hydroxylated β-Ga2O3(010), with 5.8 terminal OH and 5.8 bridging OH per nm², surface Ga atom (bonded to 4 O, and to O of the adsorbate; 1.9 Å below the adsorbate-free surface's top heavy atom) beside the adsorbed product of the step OH* + H2O2 → OOH* + H2O, coverage 0.73 per nm²; HSE06 ΔSCF on r²SCAN+rVV10 geometries (remark: its lab check passed, but had no case like this; the product may have lower forms); Ga 2p3/2 chemical shift referenced to the substrate's own Ga 2p3/2 line 0.06 eV